[HSE] three-coordinate oxygen vacancy neighboring tantalum and lanthanum in HfO2 at a relative chemical potential Δμ(O) of −2.5 eV (remark: Fermi level 2 eV below the conduction edge): defect formation energy (DFE) = 4.08 eV